Q: What does hybrid DFT (HSE06) give for a defect pair of a fluorine-on-nitrogen substitution and a vacant gallium site (FN–VGa) in gallium nitride (GaN) (charge 0, spin 1/2, about C1 symmetry, nucleus: Ga with 4 N at 1.92 to 1.95 Å, 1.92 Å from the atom with the most spin) (remark: the isotropic part lacks core polarization)?
A: The principal value of A(⁶⁹Ga) closest to zero is -104 MHz, the ⁶⁹Ga A-tensor eigenvalue of intermediate magnitude is -107 MHz and the ⁶⁹Ga principal hyperfine coupling constant (largest in magnitude) is -108 MHz.

Q: What does hybrid DFT (HSE06) give for a defect pair of the oxygen self-interstitial and the oxygen self-interstitial (O_{i}–O_{i}) in beta-gallium(III) oxide (charge -1, spin 1/2, about Ci symmetry, nucleus: Ga with 6 O at 1.92 to 2.08 Å, 4.4 Å from the atom with the most spin, mean of 2 alike) (remark: this charge is never the stable one; the isotropic part lacks core polarization)?
A: The principal value of A(⁶⁹Ga) closest to zero is 4.67 MHz, the ⁶⁹Ga A-tensor eigenvalue of intermediate magnitude is 4.74 MHz and the ⁶⁹Ga principal hyperfine coupling constant (largest in magnitude) is 7.64 MHz.